{"compound": "coincidence interface of Ir(111) with Ti(0001)", "system": "16:13 surface cells in registry, relative rotation 13.9°, titanium strained by 2.7% and 2.7%", "method": "GGA-PBEsol", "remark": "the same calculation in r2SCAN missed its lab check; an idealized interface; its electronic or magnetic state is unsure; the interface's composition is only metastable", "work of adhesion [J/m²]": 5.84}
{"compound": "the coherent interface of Cu(111) with two sheets of h-BN", "system": "matched at 1:1 surface cells, rotated by 0°, BN strained by 0.7% and 0.7%", "method": "r2SCAN+rVV10", "remark": "the same calculation in r2SCAN missed its lab check; an idealized interface", "work of adhesion [J/m²]": 0.53}
{"compound": "coincidence interface of Si-terminated CoSi2(111) with Ti(0001)", "system": "7:12 surface cells in registry, relative rotation 10.9°, titanium strained by -2.2% and -2.2%", "method": "RPBE", "remark": "the same calculation in r2SCAN missed its lab check; an idealized interface; the partner has distorted; the interface was relaxed in a higher electronic state; its electronic or magnetic state is unsure", "work of adhesion [J/m²]": 3.50}
{"compound": "stack of C11b MoSi2(110) (bottom), 7 atomic layers of Ta-terminated rocksalt TaN(111) (middle) and C11b MoSi2(110) (top)", "system": "written from the bottom layer up, lattice-matched with 3:7:3 surface cells, strains up to 3.3%, close-packed rows misoriented by 19° at the lower interface and 19° at the upper", "method": "r²SCAN", "remark": "this method missed its lab check; an idealized interface; a lower structure may exist", "work of adhesion (between the TaN and the upper MoSi2) [J/m²]": 4.75}
{"compound": "bcc Mo(110) / 7 atomic planes of Ta-terminated rock-salt TaN(111) / fcc Cu(111) junction", "system": "written from the bottom layer up, lattice-matched with 10:9:12 surface cells, strains up to 3.8%, close-packed rows misoriented by 0° at the lower interface and 29° at the upper", "method": "GGA-PBEsol", "remark": "the same calculation in r2SCAN missed its lab check; an idealized interface; a lower structure may exist", "work of adhesion (between the lower Mo and the TaN) [J/m²]": 6.13, "work of adhesion (between the TaN and the upper Cu) [J/m²]": 4.16}
{"compound": "the hcp Ru(0001) / D513 Cu2Al3(11-20) junction", "system": "listed from the bottom up, matched at 11:2 surface cells, strained by up to 2%, each crystal's close-packed rows turned from the last one's by 1°", "method": "RPBE", "remark": "the same calculation in r2SCAN missed its lab check; an idealized interface", "work of adhesion (between the lower Ru and the upper Cu2Al3) [J/m²]": 3.19}
{"compound": "MnP-type NiSi(010) / C11b MoSi2(110) junction", "system": "bottom-to-top order, 5:8 surface-cell match, maximum strain 2.4%, 2° twist between close-packed rows of successive crystals", "method": "r²SCAN", "remark": "this method missed its lab check; an idealized interface; a lower structure may exist", "work of adhesion (between the lower NiSi and the upper MoSi2) [J/m²]": 3.14}
{"compound": "the coincidence interface of Si-terminated NiSi2(111) with O-terminated α-quartz SiO2(0001)", "system": "matched at 7:4 surface cells, rotated by 19.1°, SiO2 strained by 2.4% and 2.4%", "method": "r2SCAN+rVV10", "remark": "the same calculation in r2SCAN missed its lab check; an idealized interface; a lower structure may exist; the partner has distorted; the bare oxygen-rich face may have a lower form", "work of adhesion [J/m²]": 5.18, "work of separation (each face keeping its interfacial atoms) [J/m²]": 5.90}
{"compound": "B20 CoSi(001) / 4 atomic planes of hcp Ru(0001) / B20 CoSi(001) junction", "system": "written from the bottom layer up, lattice-matched with 5:15:5 surface cells, strains up to 1.7%, close-packed rows misoriented by 3° at the lower interface and 3° at the upper", "method": "RPBE", "remark": "the same calculation in r2SCAN missed its lab check; an idealized interface", "work of adhesion (between the Ru and the upper CoSi) [J/m²]": 3.08}
{"compound": "fcc Ir(111) / 1 atomic plane of bcc Mo(110) / fcc Ir(111) junction", "system": "bottom-to-top order, 15:14:15 commensurate interface supercell (surface cells per layer), max. strain 1.4%, layer-to-layer twist of close-packed rows 11°, then 11°, top electrode twinned with respect to the bottom one", "method": "GGA-PBEsol", "remark": "the same calculation in r2SCAN missed its lab check; an idealized interface; a layer is distorted or partly rebuilt", "work of adhesion (between the Mo and the upper Ir) [J/m²]": 6.76}
{"compound": "hcp Ru(0001) / L12 Al3Li(111) junction", "system": "bottom layer first, 4 lower to 1 upper surface cells, strain at most 2.3%, close-packed rows parallel", "method": "GGA-PBEsol", "remark": "the same calculation in r2SCAN missed its lab check; an idealized interface", "work of adhesion (between the lower Ru and the upper Al3Li) [J/m²]": 4.51}
{"compound": "coincidence interface of Cu(111) with two sheets of 2H-MoS2", "system": "19:12 supercell match, relative rotation 6.6°, with the strain (-0.2% and -0.2%) applied to MoS2", "method": "r2SCAN+rVV10", "remark": "the same calculation in r2SCAN missed its lab check; an idealized interface", "work of adhesion [J/m²]": 1.04}